With PBEsol, we obtain for Ag5Zn2 in I4/mmm an electronic density of states near the Fermi level (within about 0.2 eV) of 0.264 states/eV per atom. Calculations on YAl in Cmcm with BEEF-vdW yield an electronic density of states near the Fermi level (within about 0.2 eV) of 1.118 states/eV per atom and an average electron speed at the Fermi level of 2.788 10⁵ m/s. Calculations on tetragonal Fe3GeO4 in I-42m with r2SCAN+rVV10 (remark: not the ground state) yield an electronic density of states near the Fermi level (within about 0.2 eV) of 0.350 states/eV per atom, a spin polarisation near the Fermi level of -100 % and a maximum atom-resolved spin moment of 3.604 μB. With WC, we obtain for orthorhombic Pt6InGe in Fmmm an electronic density of states near the Fermi level (within about 0.2 eV) of 0.645 states/eV per atom.